Simulation summary

Task: estimate the PBEsol (partly with r²SCAN force constants) + T-matrix and Boltzmann transport result for Br_{N} in 2H-aluminum nitride (charge state +2, free-carrier scattering neglected, defect concentration 1 × 10²⁰ cm⁻³, directionally averaged) (remark: the same calculation in r2SCAN missed its lab check on dopants that give free carriers; the defect's scattering is probably a little low).
Answer: lattice thermal conductivity (LTC) at T = 200 K 156 W/(m K), lattice thermal conductivity (LTC) at T = 400 K 89.9 W/(m K) and lattice thermal conductivity (LTC) at T = 600 K 66.0 W/(m K)

Task: estimate the r²SCAN + Boltzmann transport (3- and 4-phonon and isotope scattering) result for α-Ga2O3 in R-3c (averaged over directions) (remark: not checked against measurements).
Answer: lattice thermal conductivity (LTC) at T = 200 K 28.3 W/(m K), lattice thermal conductivity (LTC) at room temperature 16.3 W/(m K), lattice thermal conductivity (LTC) at T = 400 K 11.7 W/(m K) and lattice thermal conductivity (LTC) at T = 600 K 7.52 W/(m K)
In the lab, Ga2O3 (β, C2/m) shows a thermal conductivity of 21 W/(m K).

Task: estimate the PBEsol (partly with r²SCAN force constants) + T-matrix and Boltzmann transport result for interstitial Ni in AlSb in F-43m (neutral, 1e20 defects/cm³) (remark: the same calculation in r2SCAN missed its lab check).
Answer: lattice thermal conductivity (LTC) at T = 200 K 32.6 W/(m K), lattice thermal conductivity (LTC) at T = 400 K 17.8 W/(m K) and lattice thermal conductivity (LTC) at T = 600 K 12.2 W/(m K)

Task: estimate the HSE06 (partly with r²SCAN force constants) + T-matrix and Boltzmann transport result for Cu_{Si} in diamond cubic silicon in Fd-3m (q = -1, defect density 1×10²⁰ cm⁻³, without phonon-carrier scattering) (remark: the same calculation in r2SCAN missed its lab check on dopants that give free carriers; rough, as its electronic state depends on the k-points; the force constants are rough).
Answer: lattice thermal conductivity (LTC) at T = 200 K 70.0 W/(m K), lattice thermal conductivity (LTC) at T = 400 K 43.9 W/(m K) and lattice thermal conductivity (LTC) at T = 600 K 33.1 W/(m K)

Task: estimate the PBEsol (partly with r²SCAN force constants) + T-matrix and Boltzmann transport result for interstitial As in bixbyite In2O3 in Ia-3 (charge +3, no free-carrier scattering, 1e20 defects/cm³) (remark: the same calculation in r2SCAN missed its lab check on dopants that give free carriers; the defect's scattering is probably a little low; rough, as an atom is too loosely held to be harmonic).
Answer: lattice thermal conductivity (LTC) at T = 200 K 6.09 W/(m K), lattice thermal conductivity (LTC) at T = 400 K 4.39 W/(m K) and lattice thermal conductivity (LTC) at T = 600 K 3.58 W/(m K)

Task: estimate the PBEsol (partly with r²SCAN force constants) + T-matrix and Boltzmann transport result for a vacant O lattice site in rocksalt magnesium oxide (N_defect = 1E+20 cm-3, zero defect charge) (remark: the same calculation in r2SCAN missed its lab check; the change in the bonds probably reaches beyond the atoms calculated; a lower structure may have been missed; this charge state may not be the stable one).
Answer: lattice thermal conductivity (LTC) at T = 200 K 78.6 W/(m K), lattice thermal conductivity (LTC) at T = 400 K 36.6 W/(m K) and lattice thermal conductivity (LTC) at T = 600 K 23.0 W/(m K)

Task: estimate the r²SCAN + T-matrix and Boltzmann transport result for H_{i} in alpha-beryllium oxide (charge state +1, free-carrier scattering neglected, defect concentration 1 × 10²⁰ cm⁻³, directionally averaged) (remark: this method missed its lab check on dopants that give free carriers; the defect's scattering is probably a little low; rough, as an atom is too loosely held to be harmonic).
Answer: lattice thermal conductivity (LTC) at T = 200 K 228 W/(m K), lattice thermal conductivity (LTC) at T = 400 K 132 W/(m K) and lattice thermal conductivity (LTC) at T = 600 K 92.9 W/(m K)

Q: What does HSE06 (partly with r²SCAN force constants) + T-matrix and Boltzmann transport give for Ge_{As} in zincblende aluminum arsenide in F-43m (q = -1, defect density 1×10²⁰ cm⁻³, without phonon-carrier scattering) (remark: the same calculation in r2SCAN missed its lab check on dopants that give free carriers; the defect's scattering is probably a little low; the change in the bonds probably reaches beyond the atoms calculated)?
A: The lattice thermal conductivity (LTC) at T = 200 K is 130 W/(m K), the lattice thermal conductivity (LTC) at T = 400 K is 59.8 W/(m K) and the lattice thermal conductivity (LTC) at T = 600 K is 37.2 W/(m K).

Q: What does r²SCAN + T-matrix and Boltzmann transport give for P_{B} in c-boron nitride (q = +2, defect density 1×10²⁰ cm⁻³, without phonon-carrier scattering) (remark: this method missed its lab check on dopants that give free carriers; the defect's scattering is probably a little low)?
A: The lattice thermal conductivity (LTC) at T = 200 K is 985 W/(m K), the lattice thermal conductivity (LTC) at T = 400 K is 378 W/(m K) and the lattice thermal conductivity (LTC) at T = 600 K is 289 W/(m K).

Q: What does r²SCAN + T-matrix and Boltzmann transport give for interstitial Li in C in Fd-3m (charge -1, no free-carrier scattering, 1e20 defects/cm³) (remark: this method missed its lab check on dopants that give free carriers)?
A: The lattice thermal conductivity (LTC) at T = 200 K is 1860 W/(m K), the lattice thermal conductivity (LTC) at T = 400 K is 611 W/(m K) and the lattice thermal conductivity (LTC) at T = 600 K is 461 W/(m K).

Task: estimate the r²SCAN + T-matrix and Boltzmann transport result for Li_{i} in 3C-silicon carbide (q = +1, defect density 1×10²⁰ cm⁻³, without phonon-carrier scattering) (remark: this method missed its lab check on dopants that give free carriers; the defect's scattering is probably a little low; may not be converged in the phonon mesh).
Answer: lattice thermal conductivity (LTC) at T = 200 K 683 W/(m K), lattice thermal conductivity (LTC) at T = 400 K 280 W/(m K) and lattice thermal conductivity (LTC) at T = 600 K 179 W/(m K)

Q: What does HSE06 (partly with r²SCAN force constants) + T-matrix and Boltzmann transport give for N_{As} in cubic boron arsenide in F-43m (charge state -1, 1 unpaired electron, off-center N, free-carrier scattering neglected, defect concentration 1×10²⁰ cm⁻³) (remark: the same calculation in r2SCAN missed its lab check on dopants that give free carriers; leaves out scattering by the defect's spin or reorientation; from a small supercell, whose images affect the defect strongly)?
A: The lattice thermal conductivity (LTC) at T = 200 K is 204 W/(m K), the lattice thermal conductivity (LTC) at T = 400 K is 125 W/(m K) and the lattice thermal conductivity (LTC) at T = 600 K is 101 W/(m K).